compound & space group & case & theory & E$_{vac}$ − E$_{VBM}$ [eV] \\
\hline
Ge1 Ni1 O3 & R$\bar{3}$ & (11$\bar{2}$0)-oriented surface, thickness t = 9.9 Å & GGA-PBEsol & 6.33 \\
CdZn4Te5 & Cm & (010) surface, 8.7 Å film & sX-LDA & 5.88 \\
Br1 O2 Sr1 Tl1 & P2$_1$/m & (010)-oriented surface, thickness t = 6.5 Å & PBEsol+D3(BJ) & 5.37 \\
Ag1 Ba1 S2 Sc1 Se1 & Cmcm & (110)-oriented surface, thickness t = 7.7 Å & HSE & 5.07 \\
Ag2GeS3 & Imm2 & (100) surface, 5.7 Å film & r²SCAN & 5.51 \\
Ga2 O7 Si2 & P2$_1$/c & (010)-oriented surface, thickness t = 9.4 Å & r²SCAN & 8.09 \\
Br4 Nb1 O1 Tl1 & C2 & isolated sheet, 1 monolayer & HSEsol & 7.22 \\
Ca1 O3 Zr1 & R3c & (11$\bar{2}$0)-oriented surface, thickness t = 8.4 Å & r²SCAN & 6.19 \\
alpha-TeO$_2$ & P4$_1$2$_1$2 & (100)-oriented surface, thickness t = 7.3 Å & HSE & 6.52 \\
Cr1 O6 Os1 Tl1 & P312 & (11$\bar{2}$0)-oriented surface, thickness t = 7.6 Å & GGA-PBEsol & 6.01 \\
Cs2CuAuBr6 & I4/mmm & (100) surface, 7.5 Å film & r²SCAN & 6.22 \\
La3 O6 Sc1 & Amm2 & (010)-oriented surface, thickness t = 18.7 Å & GGA-PBEsol & 4.79 \\